First-principles data

tetragonal SrNi2P2 (strontium nickel phosphide) in I4/mmm, #139 / PBEsol / density 5.91 g/cm³ / states at Fermi level 0.47 per eV per atom
CuGaSi2As4 in I-4 / r2SCAN+rVV10 / density 4.87 g/cm³ / energy above competing phases -13 meV/atom / cohesive energy 3.83 eV/atom
monoclinic Na2Sr2Ti4VSi2O16(PO4) in C2, #5 / r2SCAN / density 3.76 g/cm³ / cohesive energy 6.14 eV/atom
orthorhombic NaCaF3 (sodium calcium fluoride) in Cmcm, #63, spin polarisation off / r2SCAN+rVV10 / density 2.93 g/cm³ / cohesive energy 4.86 eV/atom
orthorhombic NbW3Te6Se2 in Pmm2, #25 / r2SCAN+rVV10 / density 8.75 g/cm³ / energy above competing phases 44 meV/atom / cohesive energy 4.67 eV/atom / states at Fermi level 0.30 per eV per atom
orthorhombic SeIBr2 in Imm2, #44 / r2SCAN / density 4.19 g/cm³ / energy above competing phases 105 meV/atom / cohesive energy 1.61 eV/atom / states at Fermi level 0.14 per eV per atom
rhombohedral intermetallic LiSn3 in R-3m, #166 / r2SCAN / density 5.05 g/cm³ / energy above competing phases 50 meV/atom / cohesive energy 2.92 eV/atom / states at Fermi level 0.06 per eV per atom
tetragonal RbSc2NTe2 in P4/mmm, #123 / r2SCAN / density 4.62 g/cm³ / energy above competing phases 178 meV/atom / cohesive energy 4.55 eV/atom